DFT results

PBEsol gives Ba<sub>2</sub>Li<sub>3</sub>Al (space group Cm) an avg. 1NN shell distance (Li site) of 3.000 Å.